Computed values

At the PBEsol ΔSCF on r2SCAN+rVV10 geometries level, a surface O atom (bonded to 3 Hf, and to Hf of the adsorbate; 1.2 Å below the adsorbate-free surface's top heavy atom) beside intact adsorbed Hf(OiPr)4 on surface-hydroxylated m-HfO2(-111) (2.3 OH_t and 2.3 OH_br per nm²) (coverage 0.57 per nm²) (remark: its lab check passed, but had no case like this) shows an EB(O 1s) (adsorbate-free surface E_vac = 0, calibrated to one experimental line) of 535.20 eV and an O 1s core-level shift with respect to the substrate line of -0.15 eV. According to HSE06 ΔSCF on r2SCAN+rVV10 geometries, a surface O atom (bonded to H and Si, and to Sn of the adsorbate; donating an H bond to O; level with the adsorbate-free surface's top heavy atom) beside intact adsorbed SnCl2 on (101) surface of α-cristobalite SiO2 with a single-silanol density of 4.9 nm⁻² (coverage 0.61 per nm²) (remark: its lab check passed, but had no case like this) has an EB(O 1s) (adsorbate-free surface E_vac = 0, calibrated to one experimental line) of 539.23 eV and an O 1s core-level shift with respect to the substrate line of 1.28 eV. According to HSE06 ΔSCF on r2SCAN+rVV10 geometries, an O atom (in CH3AlClO3; bonded to C and O; accepting an H bond from O) of the adsorbed product of the step O-AlMeCl* + O3 → O-AlCl(OOOMe)* (earlier: AlMe2Cl monomer binds at O-H and loses Me as CH4) on α-Al2O3 (0001) (hydroxylated, bridging OH: 15.3 nm⁻²) (coverage 0.73 per nm²) (remark: its lab check passed, but had no case like this; the product may have lower forms; less sure, as electrons probably drifted into a level that the hole pulls down) has an EB(O 1s) (adsorbate-free surface E_vac = 0, calibrated to one experimental line) of 537.58 eV and an O 1s core-level shift with respect to the substrate line of 3.42 eV. According to HSE06 ΔSCF on r2SCAN+rVV10 geometries, a surface O atom (bonded to H and Zr; accepting an H bond from O; 0.4 Å above the adsorbate-free surface's top heavy atom) beside intact adsorbed SiH(NMe2)3 on ZrO2(-111) (monoclinic, hydroxylated, bridging OH at 4.5 nm⁻²) (coverage 0.75 per nm²) (remark: its lab check passed, but had no case like this; a bond of the surface opens) has an EB(O 1s) (adsorbate-free surface E_vac = 0, calibrated to one experimental line) of 535.33 eV and an O 1s core-level shift with respect to the substrate line of 0.70 eV.